Computed values

[DFT (r2SCAN)] tetragonal Mg₂ScPd₃ [No. 123], neutral vacant Pd site (next to 8 Mg and 6 Pd), 48-atom simulation cell: electronic density of states near the Fermi level (within about 0.4 eV) = 0.413 states/eV per atom